First-principles data

Calculations on Sb substituting for Se (site 2 of 3) in Hf2Se3Te (Pm) (1 in 12) with r2SCAN+D3(BJ) yield a substitution energy E_sub of 2.72 eV.